DFT results

According to PBEsol ΔSCF on r²SCAN geometries, tungsten on the hafnium site (WHf) in m-hafnium dioxide (charge +2, atom: O with 1 W at 1.87 Å and 2 Hf at 2.20 to 2.26 Å, 1.9 Å from the defect) (remark: such values missed their lab check) has an O 1s XPS chemical shift vs. the equivalent site in the defect-free crystal of 1.28 eV and an O 1s core-level shift with respect to the site-averaged pristine bulk value of 1.04 eV.
At the PBEsol ΔSCF on HSE06 geometries level, an O atom (bonded to 2 Si at 1.63 to 1.64 Å with an angle of 155°; 2.6 Å from the defect's centre; 5.4 Å into the amorphous SiO2 from the interface at the Si face (0001) of 4H-SiC) at an O vacancy (charge 0; 4.6 Å into the amorphous SiO2 from the interface at the Si face (0001) of 4H-SiC) in a stack of N-incorporated SiO2 on the polar surfaces of 4H-SiC (remark: atoms' shifts narrowly missed their lab check; one small model of the interface) shows a ΔBE (O 1s, same atom, with defect minus without) of -0.28 eV, an initial-state term of ΔE_B(O 1s) relative to the same atom in the defect-free model of -0.04 eV and a final-state (screening) contribution to the O 1s binding energy shift relative to the same atom in the defect-free structure of -0.24 eV.
According to HSE06 ΔSCF on r²SCAN+rVV10 geometries, an O atom (in C2H7HfO3; bonded to H and Hf; accepting an H bond from O) of the adsorbed product of the step O-Hf(OMe)3* + H2O → O-Hf(OH)(OMe)2* + MeOH (earlier: Hf(OMe)4 monomer binds at O-H and loses OMe as MeOH) on α-cristobalite SiO2(101) with 4.9 single silanols per nm² (coverage 0.61 per nm²) (remark: not checked against measurements; the product may have lower forms) has an oxygen 1s core-electron binding energy shift (ΔCEBE) from O bonded to 2 H in gaseous H2O of -2.23 eV.
According to HSE06 ΔSCF on r²SCAN geometries, an O atom (of a hydroxyl; neighbours Zn at 1.97 Å (which has 4 O), Zn at 2.18 Å (4 O), In at 2.20 Å (6 O); H at 0.974 Å; 0.97 Å from the defect) at interstitial H (charge -1; as a hydroxyl; nearest metals Zn at 2.5 Å, Zn at 2.6 Å, In at 2.7 Å, Ga at 3.0 Å and Zn at 3.0 Å) in a-In–Ga–Zn–O with cation ratio In:Ga:Zn = 1:3:6 (remark: a learned potential made the glass; it may ionize in a larger cell; metals trap two of the electrons, and in HSE06 such forms are almost never as stable as charge +1; includes a lasting rearrangement of the glass; without the cell's charged background, about 0.2 eV higher per unit of positive charge) has an O 1s core-level binding energy shift relative to the O average in the defect-free film of 1.19 eV.
According to PBEsol ΔSCF on HSE06 geometries, an O atom (bonded to 3 Al at 1.81 to 2.02 Å; 4.3 Å from the defect's centre; 5.2 Å into the amorphous Al2O3 from the interface) at an O vacancy (charge +2; 5.1 Å into the amorphous Al2O3 from the interface) in a stack of amorphous Al2O3 on amorphous InGaZn4O7 (remark: atoms' shifts narrowly missed their lab check; one small model of the interface; includes a wider rearrangement of the stack) has a ΔBE (O 1s, same atom, with defect minus without) of 0.69 eV, an initial-state term of ΔE_B(O 1s) relative to the same atom in the defect-free model of 0.66 eV and a final-state (screening) contribution to the O 1s binding energy shift relative to the same atom in the defect-free structure of 0.03 eV.
At the RPBE ΔSCF on r²SCAN+rVV10 geometries level, an O atom (in ClMoO2; bonded to Mo, and to 2 Cu of the surface) of reacted MoO2Cl2 (split into ClMoO2 (on Cu) and Cl (on Cu)) on clean (100) surface of copper (coverage 0.99 per nm²) (remark: not checked against measurements; other products may be lower) shows an O 1s binding energy shift relative to O bonded to Mo in gas-phase MoO2Cl2 (work function of the adsorbate-free surface added) of -3.49 eV.
According to r²SCAN ΔSCF, a pair made of oxygen on the fluorine site and a fluorine vacancy (OF–VF) in fluorite calcium fluoride (charge 0, atom: O with 4 Ca at 2.21 to 2.29 Å and 4 F at 2.85 Å, part of the defect) (remark: such values missed their lab check) has an O 1s XPS chemical shift vs. O on the F site (q = -1) of 0.70 eV, an O 1s initial-state CLS vs. O_F (q = -1) of 0.77 eV and a final-state relaxation contribution to the O 1s BE shift (reference: O on the F sublattice at charge -1) of -0.07 eV.
At the PBEsol ΔSCF on r²SCAN+rVV10 geometries level, an O atom (bonded to C, and to Al of the surface) of intact adsorbed CF3COOH on pristine NiAl (110) facet (coverage 1.08 per nm²) (remark: not checked against measurements) shows an O 1s binding energy shift relative to O bonded to C in gas-phase CF3COOH (work function of the adsorbate-free surface added) of -3.72 eV.
According to RPBE ΔSCF on r²SCAN+rVV10 geometries, an O atom (bonded to C) of intact adsorbed CO on p(2×2)-O/Ir(111) (0.25 ML, fcc hollow) (coverage 0.98 per nm²) (remark: not checked against measurements) has an O 1s binding energy shift relative to O bonded to C in gas-phase CO (work function of the adsorbate-free surface added) of -5.00 eV.
At the HSE06 ΔSCF level, an O atom (bonded to 3 Al at 1.76 to 1.98 Å; 4.8 Å into the amorphous Al2O3 from the SiO2/Al2O3 interface nearest the channel's lower face) in a stack of Al2O3/SiO2 bilayer on (001) silicon (remark: atoms' shifts narrowly missed their lab check; one small model of the interface; includes this model's interface dipole) shows an O 1s binding energy minus its mean inside the amorphous SiO2 on the top side of the channel of -0.08 eV.
At the r²SCAN ΔSCF level, an O atom (neighbours Ga at 1.82 Å (which has 3 O), Zn at 1.89 Å (4 O), Zn at 1.94 Å (4 O); 2.87 Å from the defect) at interstitial H (charge -1; as H on metal; nearest metals Ga at 1.6 Å, Zn at 3.1 Å, Zn at 3.2 Å, Ga at 3.2 Å and Zn at 3.3 Å) in low-density amorphous InGaZnO4 (5.24 g/cm³) (remark: not checked against measurements; a learned potential made the glass; usually not the lowest form at this charge; without the cell's charged background, about 0.2 eV higher per unit of positive charge) shows an O 1s core-level binding energy shift relative to the O average in the defect-free film of -0.62 eV.
At the r²SCAN ΔSCF on HSE06 geometries level, an O atom (bonded to 3 Hf at 2.10 to 2.14 Å; 5.7 Å into the amorphous HfO2 from the interface) in a stack of amorphous HfO2 on amorphous InGaZnO4 (remark: atoms' shifts narrowly missed their lab check; one small model of the interface; the band offset between the layers probably has the wrong sign) shows a ΔBE(O 1s) vs. the amorphous InGaZnO4 interior mean of -0.71 eV.
According to PBEsol ΔSCF on r²SCAN geometries, an O atom (bonded to 3 Hf at 2.04 to 2.27 Å; 3.5 Å into the amorphous HfO2 from the electrode's outer plane) in a stack of amorphous HfO2 film between (110)-oriented tungsten electrodes (remark: atoms' shifts narrowly missed their lab check; one small model of the interface; the stack has a lower, rebuilt form; the shift's zero is unsure by a few tenths of an eV) has an O 1s core-electron binding energy shift (ΔCEBE), zeroed at the mean for amorphous HfO2 lying 3 to 5.5 Å from the metal of 0.17 eV, an O 1s core-level shift in the initial-state approximation with respect to the mean line in the amorphous HfO2 between 3 and 5.5 Å from the metal of 0.42 eV and an O 1s final-state shift vs. the mean BE in a-HfO2 at 3–5.5 Å from the metal of -0.25 eV.
According to PBEsol ΔSCF on HSE06 geometries, an O atom (bonded to 2 Si at 1.60 Å with an angle of 164°; 5.5 Å from the defect's centre; 3.6 Å into the amorphous SiO2 from the interface) at interstitial H (charge +1; 4.8 Å into the amorphous SiO2 from the interface) in a stack of SiO2 on (001)-oriented Si0.5Ge0.5 strained to match the silicon lattice (remark: atoms' shifts narrowly missed their lab check; one small model of the interface; the alloy is an ordered stand-in) has a ΔBE (O 1s, same atom, with defect minus without) of 0.47 eV, an initial-state term of ΔE_B(O 1s) relative to the same atom in the defect-free model of 0.47 eV and a final-state (screening) contribution to the O 1s binding energy shift relative to the same atom in the defect-free structure of 0.00 eV.
According to r²SCAN ΔSCF, an O atom (neighbours Ga at 1.90 Å (which has 5 O), In at 2.01 Å (5 O), In at 2.07 Å (6 O)) in a-In–Ga–Zn–O with cation ratio In:Ga:Zn = 4:1:1 (defect-free, quenched sample 3) (remark: not checked against measurements; a learned potential made the glass) has an O 1s core-level binding energy shift relative to the O average in the defect-free film of 0.20 eV.
According to PBEsol ΔSCF on r²SCAN geometries, a pair made of tin on the indium site and an indium vacancy (SnIn–VIn) in bixbyite indium sesquioxide (space group Ia-3) (charge -2, on the In site with 6 O at 2.18 Å and the In site with 6 O at 2.13 to 2.23 Å, atom: O with 3 In at 2.04 to 2.12 Å, 2.5 Å from the defect) (remark: such values missed their lab check) has a ΔBE(O 1s) vs. defect-free bulk of -1.43 eV.
At the r²SCAN ΔSCF on HSE06 geometries level, an O atom (bonded to 1 H at 0.98 Å and 1 Si at 1.66 Å with an angle of 114°; bonded to the added H; 0.5 Å into the amorphous InGaZnO4 from the interface) at an O vacancy with added H (charge +3; 0.4 Å into the amorphous InGaZnO4 from the interface) in a stack of amorphous SiO2 on an amorphous InGaZnO4 substrate (structural model 2) (remark: atoms' shifts narrowly missed their lab check; one small model of the interface; includes a wider rearrangement of the stack; atoms move off their sites; the passivant doesn't stay bonded at the defect) shows an O 1s chemical shift from the average binding energy in the bulk-like region of the amorphous InGaZnO4 in the absence of the defect of 3.69 eV.
At the PBEsol ΔSCF on HSE06 geometries level, the mean line of the regular O atoms inside the amorphous Al2O3 in a stack of amorphous Al2O3 capped with amorphous ZrO2 (remark: one small model of the interface; includes this model's interface dipole) shows a ΔBE(O 1s) vs. the amorphous ZrO2 interior mean of 0.85 eV.
At the LAK ΔSCF on r²SCAN geometries level, a hydroxyl's O at interstitial H (charge -1; with two electrons trapped on metals) in amorphous In-Ga-Zn oxide (In:Ga:Zn = 3:1:2) (remark: a learned potential made the glass; without the cell's charged background, about 0.2 eV higher per unit of positive charge; most sites may ionize in a larger cell; some sites aren't minima in HSE06; some sites include a lasting rearrangement of the glass; most sites are probably less stable than at charge +1) shows a mean shift in O 1s core-electron binding energy (ΔCEBE) across 20 sites, measured from the oxygen average in the defect-free film of 1.42 eV, a lowest O 1s core-level shift among 20 sites, relative to the mean O 1s binding energy of the defect-free film of 0.48 eV, a highest O 1s core-level shift among 20 sites, relative to the mean O 1s binding energy of the defect-free film of 2.48 eV, an O 1s core-level shift (CLS) from the mean O 1s binding energy of the defect-free film, averaged over the 6 sites with 2 In and 1 Zn nearest neighbours of 1.66 eV and an O 1s core-level shift (CLS) from the mean O 1s binding energy of the defect-free film, averaged over the 3 sites with 1 In and 1 Ga nearest neighbours of 1.54 eV.
According to r²SCAN ΔSCF on HSE06+D3(BJ) geometries, an O atom (bonded to 4 Hf at 2.09 to 2.71 Å; 2.7 Å from the defect's centre; 3.4 Å into the amorphous HfO2 from the interface) at an O dangling bond (backed by one Hf) (charge -1; 2.0 Å into the amorphous HfO2 from the interface) in a stack of 1L MoS2 covered by amorphous HfO2 (remark: atoms' shifts narrowly missed their lab check; one small model of the interface) has a ΔBE (O 1s, same atom, with defect minus without) of -0.24 eV.
At the HSE06 ΔSCF level, an O atom (bonded to 4 Al at 1.78 to 2.11 Å; 5.4 Å into the amorphous Al2O3 from the interface) in a stack of Al2O3 (amorphous) on In2O3(001) (bixbyite) (remark: atoms' shifts narrowly missed their lab check; one small model of the interface; includes this model's interface dipole) shows a core-level O 1s binding-energy shift (relative to the mean line inside the bixbyite In2O3) of 0.87 eV.
According to HSE06 ΔSCF on r²SCAN geometries, an O atom (neighbours Ga at 1.91 Å (which has 4 O), Ga at 1.91 Å (4 O), Zn at 2.08 Å (4 O), In at 2.31 Å (5 O)) in amorphous In-Ga-Zn oxide (In:Ga:Zn = 1:1:4) (defect-free, quenched sample 2) (remark: not checked against measurements; a learned potential made the glass) has an O 1s core-level binding energy shift relative to the O average in the defect-free film of 0.86 eV.
According to LAK ΔSCF on r²SCAN geometries, an O atom (neighbours In at 2.14 Å (which has 7 O), In at 2.15 Å (5 O), In at 2.21 Å (6 O), In at 2.41 Å (6 O); 2.91 Å from the defect) at an O vacancy holding two H (charge 0; as two H on metals; the missing O was bonded to 4 In; nearest metals In at 2.1 Å, In at 2.2 Å, In at 2.6 Å, In at 2.6 Å and In at 3.5 Å) in amorphous In-Ga oxide (In:Ga = 2:1) (remark: not checked against measurements; a learned potential made the glass) has an O 1s core-level binding energy shift relative to the O average in the defect-free film of -0.31 eV.
At the PBEsol ΔSCF on r²SCAN geometries level, interstitial H in rutile TiO2 (space group P42/mnm) (charge +1, atom: O with 1 H at 0.98 Å and 3 Ti at 2.11 to 2.13 Å, 1.0 Å from the defect) (remark: such values missed their lab check; r2SCAN's shift here is within 25% of that measured for like bonds) shows a ΔBE(O 1s) vs. defect-free bulk of 1.51 eV.